Zn in place of one Si atom 5.0 Å below the Ni/Si-terminated NiSi(010) surface, axes b < a < c by BEEF-vdW on rescaled rev-vdW-DF2 geometries (remark: the same calculation in rev-vdW-DF2 missed its lab check on pure metals) → substitutional energy of Zn at the Si site (μ_Zn and μ_Si from the pure solids) 0.67 eV
B(CH3)3 + N2H4 → B(CH3)2(NHNH2) + CH4 (gas-phase protonolysis) by ωB97X-D3(BJ) → length of the newly formed B–N bond in the first product 1.40 Å, B-N Mayer BO (bond formed, product 1) 1.46, partial atomic charge (Hirshfeld) on B in product 1 0.17 e, interatomic distance R(H-C) of the newly created bond in the second product 1.10 Å, MBO of the newly formed H–C bond in product 2 1.00
Al7BN8 in Cm, carbon in an interstitial position (C_i), ordered alloy by r2SCAN meta-GGA (remark: the spin is unsure; a lower state may be missing) → on-site magnetic moment of C in the +1 charge state, integrated over the PAW sphere 0.37 μB
AlCTi2 in P63/mmc, substitutional iridium impurity at the carbon site (Ir_C) by optB86b-vdW on r2SCAN geometries (remark: not checked against measurements) → solution energy of Ir relative to bulk Ir and diamond 4.98 eV
wurtzite GaN in P63mc, S on N's site next to a vacancy of Ga, charge -1, spin 1/2, about C1 symmetry, nucleus: N with 3 Ga at 1.93 to 1.94 Å, with the most spin by HSE06 hybrid DFT → integrated p spin density inside the atomic PAW sphere 0.548 electrons
SiH3SiH2 at Ni-terminated Ni2Si(100) (δ phase, b < a < c axis convention) precovered by 5.7 Cl per nm², slab cell with a surface area of 1.05 nm² by rev-vdW-DF2 (remark: the layer rearranges into a higher form than its reference, and a lower one may exist; an adsorbate has partly split) → q_Bader(ads) 0.43 e, adsorption-induced work function change -0.47 eV, highest adsorbate normal-mode frequency (harmonic approximation) 2164 1/cm
reaction Al(iPr-amd)I* → AlI* + iPr-amd* on Al/Cu-terminated η2-CuAl(001) (axes b < c < a), iPr-amd: N,N'-diisopropylacetamidinate by harmonic transition-state theory on RPBE//rev-vdW-DF2 → log10 of the forward rate coefficient in s⁻¹ at 200 °C 4.9, log10 of the forward rate coefficient in s⁻¹ at 300 °C 6.6, log10 of the forward rate coefficient in s⁻¹ at 400 °C 7.8, log10 of the site-normalized backward rate constant in s⁻¹ at unit coverages, 300 °C 2.3
polar orthorhombic (Pca21) Hf0.5Zr0.5O2, clamped to the polar phase's (011) plane at +3% biaxial strain, in its own lowest orientation, one quasi-random Hf16Zr16O64 cell by r2SCAN+rVV10 → average Bader charge per Hf atom 2.73 e, average Bader charge per Zr atom 2.69 e, average Bader charge per O atom -1.36 e
O2Si in P41212, α-cristobalite, uniaxial tension along [110], other stresses relaxed by r2SCAN meta-GGA (remark: the structure may change to another form before the highest stress; past the first instability in r2SCAN) → true tensile stress σ at ε = 22.5% 20.2 GPa, true tensile stress σ at ε = 25% 24.0 GPa, true tensile stress σ at ε = 27.5% 28.1 GPa, true tensile stress σ at ε = 30% 32.2 GPa, true tensile stress σ at ε = 32.5% 36.5 GPa, true tensile stress σ at ε = 35% 40.8 GPa
HF2⁻-induced Si–H bond rupture in Si(SiH3)3-H (a molecular model of silicon) in aqueous media, 6 additional explicit waters, etchant concentration 1 mol/L, direct mechanism with no adduct formation, alternative to the lowest-energy path located by PBE0-D3(BJ)/SMD//B3LYP-D4 (remark: this method missed its lab check) → Δ‡G at 25 °C (greatest increase from the reactants or any preceding local minimum) 104.3 kJ/mol
first TS on the In–O cleavage pathway for F⁻ attack on the In2O3 model cluster In(OH)2(H2O)-OIn(OH)2(H2O) in aqueous solution, 3 further explicit waters, etchant at 1 mol/L, a path on which the metal first binds the new group; at this point: In-F forms by B3LYP-D4/C-PCM → imaginary frequency magnitude 81 1/cm, attack angle relative to the bond to the leaving group 64 °
4H-SiC in P63mc, C on Si's site next to Ga on Si's site, 4H polytype, charge 0, Cs symmetry, local vibrational mode: the 3rd highest of 3, mostly of atoms other than the defect's C, in a phonon gap by PBEsol at r2SCAN's lattice (remark: its lab check passed, but had no case like this) → harmonic frequency 692 1/cm
F-43m AlAs host with silicon incorporated at 1.56% of the aluminum lattice positions (3.4×10²⁰ cm⁻³), non-SOC calculation, ordered array of neutral impurities, host at its undoped r2SCAN lattice constants by LAK on r2SCAN geometries (remark: not checked against measurements) → EF − EC (rigid-band approximation, undoped host at the same electron concentration) 0.198 eV, density of states at EF with the host bands unperturbed and EF shifted to give the same electron concentration 2.8e+21 per eV per cm³
amorphous InGaZnO_x (In/Ga/Zn molar ratio 10/1/1), O atom (bonded to 3 In; to 3 In and 1 Ga without the defect; 2.55 Å from the defect) at interstitial H (charge +1; as a hydroxyl; nearest metals Ga at 2.4 Å, In at 2.6 Å, In at 2.8 Å, In at 2.9 Å and Zn at 3.2 Å) by LAK on r2SCAN geometries (remark: such values missed their lab check; a learned potential made the glass; includes a lasting rearrangement of the glass) → C_Q(¹⁷O) 4.37 MHz
inward diffusion of chlorine at the Si-terminated (021) surface of C49 TiSi2, axes a < c < b, 1.2 Cl atoms/nm², from its most stable site on the surface to that up to 2.37 Å deep by rev-vdW-DF2 + harmonic transition-state theory (remark: not checked against measurements; the real surface would probably be partly covered by its own adatoms; the saddle leads to a state with a displaced host atom) → log10 of the rate coefficient in 1/s at 200 °C -57.4, log10 of the rate coefficient in 1/s at 300 °C -45.2, log10 of the rate coefficient in 1/s at 400 °C -36.7
hexagonal La2O3 in P-3m1, substitutional titanium impurity at the lanthanum site (Ti_La), net spin moment: 0 μB for charge -1, 1 μB for charge -2 by HISS (remark: the spin is unsure; a lower electronic state was found; the host also self-traps holes; such values missed their lab check) → photoluminescence linewidth at 0 K for recombination of a valence-band hole with the defect in charge state -2 0.47 eV
the third transition state in the aqueous cleavage of the Si-Si bond of Si(OSiH3)2(SiH3)-SiH3 (a cluster model of silicon under its native oxide) by F⁻, 3 further explicit waters, etchant at 1 mol/L, associative path; at this point: Si-O forms by B3LYP-D4/C-PCM → Si–Si(leaving group) distance 4.297 Å, imaginary frequency magnitude 80 1/cm, Si···O distance for the bond being formed 2.256 Å, attack angle relative to the bond to the leaving group 52 °
hydroxylated (-111) surface of monoclinic HfO2 with 2.3 terminal and 2.3 bridging OH groups per nm², Si atom (in C5H12CuSi; bonded to 4 C) of the adsorbed product of the step O-H* + Cu(hfac)(vtms) → O-Cu(vtms)* + Hhfac (vtms = vinyltrimethylsilane), adsorption density 0.76 nm⁻² by PBEsol ΔSCF on r2SCAN+rVV10 geometries (remark: its lab check passed, but had no case like this; the product may have lower forms) → Si 2p3/2 BE (vs. E_vac of the adsorbate-free surface, one-point calibration to experiment) 105.35 eV
adsorbed cyclo[C(CH3)(SiCl3)CHCHCHCH] → adsorbed methylcyclopentadienyl + adsorbed SiCl3 on HfSi(210), Si-terminated, axes b < c < a by harmonic transition-state theory on r2SCAN+rVV10//rev-vdW-DF2 (remark: the same calculation in rev-vdW-DF2 missed its lab check on barriers) → log10 of the forward rate coefficient in s⁻¹ at 200 °C 2.1, log10 of the forward rate coefficient in s⁻¹ at 300 °C 4.1, log10 of the forward rate coefficient in s⁻¹ at 400 °C 5.5, log10 of the site-normalized backward rate constant in s⁻¹ at unit coverages, 300 °C -15.6, reactive sticking coefficient at 300 °C (log10) -3.8
gas-phase abstraction Sc(Me-amd)Cp2 + H → Sc(CH3NC(CH2)NCH3)Cp2 + H2, Me-amd: N,N'-dimethylacetamidinate by PW6B95-D3(BJ)//ωB97X-D3(BJ) (remark: the same calculation in ωB97M-V missed its lab check on activation energies) → activation enthalpy ΔH‡ at 298 K for the doublet pathway from isolated reactants 21.0 kJ/mol
Ga2O3 with an amorphous structure, Ga atom (with a share of the trapped electrons; neighbours O at 1.89, 1.91 and 2.00 Å; nearest metal Ga at 2.54 Å; 1.4 Å from the defect) at an O vacancy (charge 0; the missing O was bonded to 3 Ga; nearest metals Ga at 1.4 Å, Ga at 1.7 Å, Ga at 2.3 Å, Ga at 3.0 Å and Ga at 3.6 Å) by LAK on r2SCAN geometries (remark: such values missed their lab check; a learned potential made the glass) → ⁷¹Ga quadrupolar coupling constant C_Q -25.3 MHz, electric field gradient asymmetry parameter 0.78
gaseous MgCp(SiMe3)⁺, doublet, cation of: (cyclopentadienyl)(trimethylsilyl)magnesium by ωB97X-D3(BJ) → Hirshfeld charge of the magnesium atom 0.60 e, Hirshfeld charge on the Cp ligand -0.06 e, Hirshfeld charge on the SiMe3 ligand 0.46 e, Hirshfeld spin on Mg 0.30, Hirshfeld spin population on the Cp ligand 0.03, Hirshfeld spin population on the trimethylsilyl ligand 0.67
amorphous In-Zn oxide (In:Zn = 1:3), O atom (of a hydroxyl; neighbours Zn at 2.06 Å (which has 4 O), Zn at 2.07 Å (4 O), In at 2.18 Å (6 O); H at 0.979 Å; 0.98 Å from the defect) at interstitial H (charge +1; as a hydroxyl; nearest metals Zn at 2.3 Å, Zn at 2.5 Å, Zn at 2.5 Å, Zn at 2.5 Å and In at 2.6 Å) by r2SCAN ΔSCF (remark: a learned potential made the glass; without the cell's charged background, about 0.2 eV higher per unit of positive charge) → core-electron binding energy shift ΔCEBE of O 1s from the O mean in the defect-free film 1.96 eV
c-BN, sulfur–vacancy complex (S_N–Va_B), charge -2, atom: S with 3 B at 1.79 Å, part of the defect by HSE06 ΔSCF on r2SCAN geometries (remark: such values missed their lab check, which had only other elements) → S 2p core-level binding energy shift relative to substitutional S on the N site in charge state +1 -3.89 eV
HfO4Si in I41/amd, phosphorus–titanium complex (P_Si–Ti_Hf), charge -2, spin 1/2, about C1 symmetry, nucleus: O with 1 Si at 1.62 Å, 1 Ti at 2.05 Å and 1 Hf at 2.21 Å, 2.05 Å from the atom with the most spin by r2SCAN on HSE06 geometries → net spin within the atom's Voronoi cell 0.016 electrons
Ti3SiC2 in P63/mmc, interstitial Cd by optB86b-vdW on r2SCAN geometries (remark: not checked against measurements; it pushes an atom of Si off its site) → dissolution energy of Cd, referenced to bulk Cd 2.49 eV
amorphous In-Ga-Zn oxide (In:Ga:Zn = 5:1:6), O atom (bonded to 4 In; 3.94 Å from the defect) at an O vacancy holding one H (charge -1; as H on metal; the missing O was bonded to 2 In and 2 Zn; nearest metals Zn at 1.8 Å, In at 1.9 Å, In at 1.9 Å, Zn at 2.5 Å and Zn at 3.1 Å) by r2SCAN meta-GGA (remark: not checked against measurements; a learned potential made the glass; the structure isn't a minimum in HSE06; metals trap two of the electrons, and in HSE06 such forms are almost never as stable as charge +1; without the cell's charged background, about 0.2 eV higher per unit of positive charge; with the core hole its sign may differ) → initial-state O 1s core-level shift (CLS) from the mean O binding energy in the defect-free film 0.45 eV, change in the atom's initial-state O 1s binding energy on introducing the defect 0.02 eV
Si occupying one C site near the interface between (11-20)-oriented 4H-SiC and its SiO2 overlayer, 4H-SiC region, 0.5 Å from interface no. 1, 4 Si in the site's first coordination shell by HSE06 hybrid DFT (remark: one site in one model; a metastable level; includes a wider rearrangement of the stack; involves a charge that breaks a bond of the interface's own; this method missed its lab check; includes rebonding) → vertical charge transition level (charge -1 to 0) above the valence-band maximum of 4H-SiC 1.64 eV, E_relax after vertical transition (-1 → 0) 1.39 eV, configuration coordinate displacement ΔQ for the 0/-1 transition 13.5 amu^½ Å
hydroxylated (-111) face of monoclinic-phase ZrO2 bearing 4.5 bridging OH groups per square nanometer, C atom (bonded to 2 H, C and Ru) of intact adsorbed RuCpEt(CO)2, adsorption density 0.75 nm⁻² by r2SCAN ΔSCF on r2SCAN+rVV10 geometries (remark: not checked against measurements) → core-level C 1s binding-energy shift (relative to C bonded to 2 H, C and Ru in gaseous RuCpEt(CO)2) -0.13 eV, initial-state part of the C 1s shift (relative to C bonded to 2 H, C and Ru in gaseous RuCpEt(CO)2) 0.72 eV, final-state (screening) part of the C 1s shift (relative to C bonded to 2 H, C and Ru in gaseous RuCpEt(CO)2) -0.85 eV
reaction MoHCp(CO)3* → MoH(CO)3* + (Cp)* on Mo(110) precovered with 11.4 O per nm², slab cell with a surface area of 1.75 nm² by harmonic transition-state theory on optB88-vdW//rev-vdW-DF2 (remark: the same calculation in rev-vdW-DF2 missed its lab check on clean surfaces' barriers; a bond is so stretched that an adsorbate may be little more than its pieces; it may split as it lands; the layer has a lower arrangement that the search missed; the barrier may be far too high, as the path may not begin at the reactant's lowest pose; the layer rearranges into a higher form than its reference, and a lower one may exist; DFT didn't follow the whole path; may be too fast, as any rise to the separated fragments isn't counted) → log10 of the forward rate coefficient in s⁻¹ at 200 °C -29.7, log10 of the forward rate coefficient in s⁻¹ at 300 °C -22.2, log10 of the forward rate coefficient in s⁻¹ at 400 °C -16.9
gallium zinc oxide (amorphous, 1 Ga per 2 Zn), O atom (bonded to 2 Ga and 1 Zn; 1.73 Å from the defect) at interstitial H (charge +1; as a hydroxyl; nearest metals Zn at 2.3 Å, Zn at 2.5 Å, Ga at 2.6 Å, Zn at 2.8 Å and Ga at 2.9 Å) by r2SCAN meta-GGA (remark: not checked against measurements; a learned potential made the glass; includes a lasting rearrangement of the glass; without the cell's charged background, about 0.2 eV higher per unit of positive charge; with the core hole its sign may differ) → initial-state O 1s core-level shift (CLS) from the mean O binding energy in the defect-free film -0.05 eV, change in the atom's initial-state O 1s binding energy on introducing the defect 0.07 eV
added Bi atom in a-MoN, starting positions at the largest voids, after relaxation, mean over sites by PBEsol on r2SCAN geometries (remark: not checked against measurements; a learned potential made the glass; the glass settled further at some sites) → heat of solution relative to bulk Bi 1.68 eV